Calculated properties

We ran PBEsol on HSE06 geometries on La_Al-Zn_Al in alpha-Al₂O₃ (charge 0, spin 1/2, about C1 symmetry, nucleus: Zn with 4 O at 1.88 to 2.06 Å, part of the defect, 2.43 Å from the atom with the most spin) (remark: the isotropic part lacks core polarization) and found that its ⁶⁷Zn Fermi contact parameter a is -6.54 MHz and its ⁶⁷Zn anisotropic hyperfine constant b (A∥ = a + 2b) is -1.69 MHz.

We ran hybrid DFT (HSE06) on Re on Zn's site in wurtzite ZnO (space group P63mc) (charge +2, spin 3/2, about Cs symmetry, nucleus: Zn with 4 O at 1.90 to 2.15 Å, 3.02 Å from the atom with the most spin) (remark: the isotropic part lacks core polarization) and found that its ⁶⁷Zn Fermi contact parameter a is 6.34 MHz and its ⁶⁷Zn anisotropic hyperfine constant b (A∥ = a + 2b) is 0.17 MHz.